DFT results

## SiO$_2$(101) (α-cristobalite, 4.9 single silanols/nm²), band of the Si-O stretch of OH bonded to Si (mixed with the motion of the slab's own bonds; the higher in wavenumber of 2 such; 2 modes per cell) at the reacting site after the step O-SiMe3* + AlMe3 → O-AlMe2* + SiMe4 (earlier: SiMe3(NMe2) binds at O-H and loses NMe2 as HNMe2), 1.6 nm² cell
PBEsol results
remark: the product may have lower forms
mean bond distance of the stretching bonds: 1.627 Å